Calculated properties

1. SrCuSb (P63/mmc), (11-24) surface: r2SCAN meta-GGA ionization energy 3.55 eV